Simulation summary

Formula  Symmetry  System  Theory  IE (semilocal DFT) [eV]  Electron affinity χ from a semilocal functional [eV]  expt.
LiMgCl3  P-31m  (0001) surface, atoms: as cut  r²SCAN+rVV10  7.84  1.82  -
TlCuAl2Te4  I-4m2  (001) surface, atoms: as cut  r²SCAN+rVV10  2.69  1.91  -
CuThNTe(102)  P4/nmm  -  r²SCAN+rVV10  4.02  2.79  -
InCrO4Cl  C2/m  (20-1) surface  r²SCAN+rVV10  8.25  5.71  -
half-Heusler HfIrSb(110)  F-43m  -  r²SCAN+rVV10  4.46  3.06  -
BeGa2As2I2(001)  P-421m  -  r²SCAN+rVV10  5.36  3.42  -
Mg2GeSe4(112)  I-4  -  r²SCAN+rVV10  6.48  4.27  -
TaNbO5  Cm  (010) surface  r²SCAN+rVV10  6.97  4.33  -
PbZr3Si4O16  P-4m2  (100) surface  r²SCAN+rVV10  8.15  5.80  -
PbCl2F2  I4/mmm  (001) surface  r²SCAN+rVV10  8.36  6.54  -
chalcopyrite ZnGeP2  I-42d  (110) surface  r²SCAN+rVV10  5.42  4.04  ZnGeP2 (I-42d): electron affinity = 3.5 eV
LiNpO4(100)  P21/c  -  r²SCAN+rVV10  5.73  4.26  -
ScOI(001)  P4/nmm  -  r²SCAN+rVV10  6.08  3.74  -
zavaritskite (BiOF)  -  (001) face  r²SCAN+rVV10  6.85  3.10  -
TlBiCl6  C2/m  (100) surface  r²SCAN+rVV10  7.79  6.01  -
LaBi2O4I(001)  P4/mmm  -  r²SCAN+rVV10  6.87  5.23  -